When the recoil ejection of H from the surface of Si3N4(0001) (β phase, NH2 coverage: 6.0 nm⁻², NH coverage: 6.0 nm⁻²) (T = 0 K, cell area A = 1.50 nm², E_recoil = 5.363 eV, outward and ⊥ surface, outermost H bound to 1 surface N, single trajectory) is calculated with r2SCAN molecular dynamics, the increase in potential energy at t = 1.82 fs is 2.13 eV, the increase in potential energy at t = 4.51 fs is 4.14 eV, the increase in potential energy at t = 8.9 fs is 4.69 eV, the increase in potential energy at t = 15.69 fs is 4.87 eV and the increase in potential energy at t = 23.26 fs is 4.90 eV.
When the gas-phase abstraction reaction of H atoms with SiH3N(CH3)2 to give SiH3N(CH2)(CH3) and H2 is calculated with PBE0-D3(BJ)//ωB97X-D3(BJ) (remark: the same calculation in ωB97M-V missed its lab check on activation energies), the enthalpy barrier at 298 K with respect to the free reactants on the doublet potential energy surface is -0.1 kJ mol⁻¹.
We ran r2SCAN on an unsupported Ø 0.8 nm nanowire with [0001] axial orientation, made of hexagonal Ru (P63/mmc) (16 atoms/cell) (remark: magnetic here, unlike the bulk, perhaps spuriously) and found that its highest atom-resolved magnetic moment is 1.53 μ_B, its minimum atomic magnetic moment m_min (negative when opposite to the largest moment) is -1.53 μ_B and its sum of local magnetic moments per 16-atom cell is 0.00 μ_B.
When the O_Si defect 0.6 Å beneath the Co/Si-terminated (100) surface of CoSi (O moves off-site on relaxation) is calculated with BEEF-vdW on rescaled rev-vdW-DF2 geometries (remark: the same calculation in rev-vdW-DF2 missed its lab check on pure metals; the clean slab may be magnetic), the formation energy of substitutional O on the Si site relative to H2O(g) − H2(g) and Si(s) is 1.82 eV.